Simulation summary

formula; symmetry; functional; result
Pb2ZrTiO6; Pmm2; DFT-PBEsol; cell volume per atom 13.6 Å3/atom
AuGaSeTe; R3m; PBE+D3(BJ); "electronic density of states near the Fermi level (within about 0.2 eV) 0.683 states/eV per atom; mean Fermi velocity ⟨vF⟩ 4.151 10⁵ m/s"